DFT (r2SCAN) predicts that a defect pair of a missing O atom and a substitutional Li impurity at the Be site in α-beryllia (charge state -1) (remark: leaves out electrons in basins with no nucleus) has a mean QTAIM charge q(Be) of 4 atoms 2.8 Å from the centre of the defect of 1.72 e and a Q_O (Bader, single atom at r = 3.2 Å from the defect centre) of -1.74 e.